crystal  space group  method  formation enthalpy [eV atom⁻¹]
hexagonal TaLuS$_2$  P$\bar{6}$m2  PET-OMat-S (machine-learned potential)  -0.96